- WMo2S6, 2D form, both in-plane lattice constants changed by +1.5%: r²SCAN electron effective mass 0.35 mₑ
- C4H6N4O3Se2 (space group P-1): r2SCAN+D3(BJ) electron effective mass 2.76 mₑ
- In6WO12 (space group R-3), +1.6% biaxial strain in the (10-10) plane: PBEsol electron effective mass 0.23 mₑ
- Cu4InGaAl2S8 (space group Amm2), +2% uniaxial strain along [100], other dimensions held: r²SCAN electron effective mass 0.21 mₑ
- Ba2SnI6 (space group No. 166), same cell size and shape as Sr2SnI6: rev-vdW-DF2 electron effective mass 0.40 mₑ
- Na2Li4UO6 (space group No. 164): PBEsol (remark: doubtful) electron effective mass 3.78 mₑ
- CuAgSb2Se4 (space group No. 31): PBEsol+U electron effective mass 0.25 mₑ
- LaLiCdAs2 (space group No. 156), ε_biax = -1.5% in the (0001) plane: PBEsol electron effective mass 0.37 mₑ
- SnSi2O6 (space group No. 21), ε_biax = -2.4% in the (001) plane: r²SCAN electron effective mass 0.62 mₑ
- Pb2Sn2HgS5 (space group No. 8), ε_biax = +1.5% in the (001) plane: r²SCAN electron effective mass 0.33 mₑ
- anticotunnite dilithium oxide, uniaxial strain ε = +0.75% along [001]: PBEsol+D3(BJ) (remark: doubtful: the differences between the cells may be largely numerical noise or rounding) electron effective mass 0.76 mₑ
- Ba2CrNbO6 (space group No. 225), uniaxial strain ε = -1.6% along [111]: r2SCAN+rVV10 (remark: not the ground state) electron effective mass 0.61 mₑ
- ordered Cd0.6Zn0.4Te0.8Se0.2 (space group No. 8), at p = 1.5 GPa: r²SCAN electron effective mass 0.10 mₑ
- C14H14N4O4 (space group No. 2), ε_biax = +3% in the (100) plane: rVV10 (remark: doubtful) electron effective mass 5.35 mₑ
- Li2CuCl3 (space group I4/mmm): PBEsol electron effective mass 0.39 mₑ
- ScPb2TaO6 (space group No. 123), at p = 4 GPa: PBEsol (remark: doubtful) electron effective mass 0.43 mₑ
- C4Se6 (space group P21/c), at 1 GPa: r2SCAN+D3(BJ) (remark: doubtful) electron effective mass 1.25 mₑ
- Mn2GeSe4 (space group No. 121), uniaxial strain ε = -2.4% along [001]: LDA electron effective mass 0.86 mₑ
- caesium manganese bromide (space group No. 194), ε_biax = -2% in the (0001) plane: PBEsol (remark: not the ground state) electron effective mass 1.28 mₑ
- In2AlN3 (space group P3m1), +0.5% uniaxial strain along [0001]: r²SCAN electron effective mass 0.11 mₑ
- Ga4P3Bi (space group No. 121): r²SCAN electron effective mass 0.08 mₑ
- Cd5ZnSSe5 (space group No. 156), ε_biax = -2% in the (0001) plane: r²SCAN electron effective mass 0.11 mₑ
- C2H16B9N (space group No. 4): LDA (remark: doubtful) electron effective mass 2.02 mₑ
- elpasolite Cs2NaYbCl6, +2.4% (001) biaxial strain, out-of-plane dimension fixed: PBEsol electron effective mass 0.38 mₑ
- Ga5Al3As8 (space group R3m): r²SCAN electron effective mass 0.08 mₑ
- C7H3F2As (space group P21/m): r2SCAN+D3(BJ) electron effective mass 2.82 mₑ
- Ga2Al4P3As3 (space group No. 6): LDA electron effective mass 0.34 mₑ
- InGa2TeSe2, 2D form: PBEsol electron effective mass 0.16 mₑ
- C6H3Cl3 (space group No. 15), at p = 2 GPa: r2SCAN+D3(BJ) electron effective mass 2.66 mₑ
- YAgSe2 (space group No. 12), +3% (100) biaxial strain, out-of-plane dimension fixed: r²SCAN electron effective mass 0.27 mₑ
- LiSc2BiO6 (space group No. 146), ε_biax = -1.5% in the (0001) plane: HSE06 electron effective mass 0.76 mₑ
- AgSeO2F (space group No. 11), same cell size and shape as NaSeO2F: r²SCAN electron effective mass 1.08 mₑ